- Si, substitutional cadmium dopant, charge 0, spin 1, about C3v symmetry, nucleus: Si with 4 Si at 2.33 to 2.36 Å, 4.71 Å from the atom with the most spin, mean of 3 alike: HSE (remark: the ground state is unsure; the isotropic part lacks core polarization) principal ²⁹Si hyperfine value (smallest in size) -1.06 MHz, principal ²⁹Si hyperfine value (middle in size) -1.14 MHz, principal ²⁹Si hyperfine value (largest in size) -4.22 MHz
- 4H-SiC, carbon vacancy defect, 4H polytype, charge -1, spin 1/2, on the quasi-cubic site of C, about Cs symmetry, nucleus: Si with 3 C at 1.88 to 1.93 Å, with the most spin, mean of 2 alike: HSE (remark: the isotropic part lacks core polarization) principal ²⁹Si hyperfine value (smallest in size) -263 MHz, principal ²⁹Si hyperfine value (middle in size) -267 MHz, principal ²⁹Si hyperfine value (largest in size) -351 MHz
- α-quartz SiO2 [P3221], P on Si's site next to interstitial O, charge 0, spin 1/2, about C2 symmetry, nucleus: Si with 4 O at 1.61 to 1.62 Å, 3.26 Å from the atom with the most spin, mean of 2 alike: HSE (remark: the isotropic part lacks core polarization) principal ²⁹Si hyperfine value (smallest in size) 0.33 MHz, principal ²⁹Si hyperfine value (middle in size) 0.35 MHz, principal ²⁹Si hyperfine value (largest in size) -0.76 MHz
- beta-Si3N4, nitrogen vacancy defect next to an aluminum-for-silicon substitution, charge +1, spin 1/2, on the N site with 3 Si at a mean 1.73 Å, about Cs symmetry, nucleus: Si with 4 N at 1.72 to 1.76 Å, 2.97 Å from the atom with the most spin, mean of 2 alike: HSE (remark: this charge is never the stable one; the isotropic part lacks core polarization) principal ²⁹Si hyperfine value (smallest in size) -6.36 MHz, principal ²⁹Si hyperfine value (middle in size) -6.49 MHz, principal ²⁹Si hyperfine value (largest in size) -7.79 MHz
- sinoite (Si2N2O), copper-for-silicon substitution, charge -1, spin 1, about C1 symmetry, nucleus: Si with 1 O at 1.59 Å and 3 N at 1.74 Å, 3.06 Å from the atom with the most spin: HSE (remark: the isotropic part lacks core polarization) principal ²⁹Si hyperfine value (smallest in size) -4.52 MHz, principal ²⁹Si hyperfine value (middle in size) -4.58 MHz, principal ²⁹Si hyperfine value (largest in size) -8.14 MHz